Computed values

Crystal & Space group & System & Method & Remark & Result \\
\hline
monoclinic CdZn$_4$SSe$_2$Te$_2$ & Cm, No. 8 & - & PET-OMat-S (machine-learned potential) & - & compression modulus 49 GPa \\
monoclinic thallium bismuth fluoride (TlBiF$_4$) & P2$_1$, No. 4 & neutral point defect Vac$_{\mathrm{F}}$ (site 2 of 4), 24 atoms/cell & DFT-PBE & - & average nearest-neighbor outward relaxation at the defect site -0.123 Å; maximum displacement of a host atom from its unrelaxed position 0.492 Å \\
monoclinic indium gallium aluminum nitride (InGa$_4$AlN$_6$) & Cm, No. 8 & (010)-oriented surface, d$_{slab}$ = 14.7 Å & PBE0@PBE & - & EA 3.60 eV \\
tetragonal sodium gadolinium oxide (NaGdO$_2$) & I4$_1$/amd, No. 141 & neutral point defect Vac$_{\mathrm{Gd}}$, pure-element reservoirs, 32-atom supercell & SevenNet-l3i5 (machine-learned potential) & - & E$_{form}$ 11.77 eV \\
MgHgZnS3 & P3m1 & (11-20) surface, 7.9 Å film & revPBE & doubtful: it includes the strain energy of another functional's geometry & specific surface energy 0.30 J/m^2 \\
trigonal B$_6$N$_3$Sb$_2$P & P31m, No. 157 & - & DFT-PBE & - & DOS near E$_F$ (about ±0.4 eV) 0.149 states/eV per atom; max. Γ phonon freq. (computed cell) 910.8 cm-1 \\
monoclinic Y$_2$LuLaN$_3$F$_3$ & Pm, No. 6 & - & DFT-PBE & doubtful: the cell and its end members may not have kept one structure & La$_2$Y$_2$N$_3$F$_3$–Lu$_2$Y$_2$N$_3$F$_3$ mixing energy (Pm endmembers as reference) 14.97 meV per atom \\
monoclinic tin silicide (SnSi$_{11}$) & Cm, No. 8 & point defect P$_{\mathrm{Si}}$ (site 3 of 11), substitution level 1/33 & GFN1-xTB (tight binding) & - & theoretical largest energy gap near the Fermi level 0.532 eV; theoretical energy gap between occupied and unoccupied states 0.000 eV \\
Janus SnSSe & P3m1 & sheet, 1 layer & PBE+D3 & - & direction-averaged hole mass m$_h$ (harmonic mean) 0.355 m0 \\
trigonal Mo$_2$S$_3$Te & P3m1, No. 156 & neutral point defect Vac$_{\mathrm{Mo}}$ (next to 3 S and 3 Te), 24 atoms/cell & DFT (LDA) & doubtful & net magnetic moment of the simulation cell (spin only) 0.000 μB \\
tetragonal lanthanum yttrium aluminum oxide (LaYAl$_2$O$_6$) & I-42m, No. 121 & - & SevenNet-l3i5 (machine-learned potential) & - & mean atomic volume 10.8 Å3/atom \\
AgTaO3 & R-3c & (11-20) surface, 5.5 Å film & DFT-PBEsol & - & EA 3.44 eV \\